{"compound": "wurtzite GaN", "system": "defect pair of a substitutional iron impurity at the gallium site and the nitrogen self-interstitial (Fe_Ga–N_i), charge q = 0, electron spin 2, symmetry ≈ Cs", "method": "DD-PBE0 on HSE06 geometries", "net spin on all the Fe atoms [electrons]": 3.39, "net spin on all the Ga atoms [electrons]": 0.08, "net spin on all the N atoms [electrons]": 0.53}